- NbMnB4 (Pbam): DFT (r2SCAN) net magnetic moment 0.00 μB per atom
- ordered Mg0.25Zn0.75CO3 (#148): hybrid DFT (HSE06) theoretical band gap with spin-orbit coupling 5.98 eV